Simulation summary

Q: What does one-shot HSE06 on r2SCAN+rVV10 orbitals and geometries give for an unsupported (211) nanosheet comprising 5 cationic layers of antipolar Pbca-Hf₀.₅Zr₀.₅O₂ (indexed on a 10.0 × 5.2 × 5.1 Å cell, Hf and Zr in alternate planes, at +3% biaxial strain, bare) (remark: not checked against measurements; it may have no barrier to the lower form; only metastable)?
A: The surface energy γ (mean of both faces, relative to the equally strained crystal) is 1.24 J m⁻² and the excess energy over the strain-free bulk monoclinic polymorph (P21/c) is 496.2 meV per cation.

Q: What does r2SCAN on r2SCAN+rVV10 geometries give for an unsupported (201) nanosheet comprising 8 cationic layers of antipolar Pbca-HfO₂ (indexed on a 10.0 × 5.2 × 5.0 Å cell, with 6 H2O taken up on each face per 74 Å² cell) (remark: the same calculation in r2SCAN+rVV10 missed its lab check)?
A: The surface energy γ (mean of both faces, relative to the crystal and free H2O at 0 K) is -0.13 J m⁻² and the ΔE per adsorbed H₂O with respect to the clean film (negative when adsorption is favored) is -1.432 eV.

Q: What does one-shot HSE06 on r2SCAN+rVV10 orbitals and geometries give for a free-standing (001) film of 6 cation layers cut from tetragonal (P42/nmc) ZrO2 (indexed on a 3.6 × 3.6 × 5.2 Å cell, 2×1 cell, bare) (remark: not checked against measurements; it may have no barrier to the lower form; only metastable)?
A: The surface energy γ (mean of both faces) is 1.27 J m⁻² and the energy with respect to the bulk monoclinic (P21/c) phase is 437.7 meV per cation.

Q: What does LDA on r2SCAN+rVV10 geometries give for a freestanding (110)-oriented film of SnO₂ in the α-PbO₂ structure (Pbcn, 2 cation layers thick) (indexed on a 4.7 × 5.7 × 5.2 Å cell, bare) (remark: not checked against measurements)?
A: The surface energy γ (mean of both faces) is 1.45 J m⁻², the energy difference ΔE relative to the bulk tetragonal rutile (P42/mnm) phase is 914.8 meV per cation, the bulk energy of the corresponding polymorph with respect to rutile (P42/mnm) is 36.8 meV per cation and the absolute electrostatic potential energy difference between the vacuum regions on either side of the slab is 0.00 eV.

Task: estimate the r2SCAN+rVV10 result for a free-standing rutile (P42/mnm) GeO₂(110) slab with 4 cation layers (2×1 cell, with 1 × (O added as a peroxide) on each face per 36 Å² cell) (remark: not checked against measurements).
Answer: surface energy γ (mean of both faces, relative to the crystal and free O2 at 0 K) 1.96 J m⁻², relative energy (bulk P42/mnm rutile plus free O₂ at 0 K taken as zero) 548.1 meV per cation, ΔE_rxn for bare film + O₂ → surface peroxide, per O added (negative if exothermic) 1.205 eV, absolute electrostatic potential energy difference between the vacuum regions on either side of the slab 0.00 eV and IE shift vs. bare film (from bulk E_v, avg. of both faces) 0.13 eV

Q: What does r2SCAN+rVV10 give for a P-3m1 hexagonal La₂O₃ (0001) film, free-standing, 6 cation layers (indexed on a 3.9 × 3.9 × 6.1 Å cell, 2×2 cell, bare) (remark: not checked against measurements)?
A: The surface energy γ (mean of both faces) is 0.97 J m⁻², the ΔE vs. bulk hexagonal (P-3m1) is 270.8 meV per cation and the absolute electrostatic potential energy difference between the vacuum regions on either side of the slab is 0.00 eV.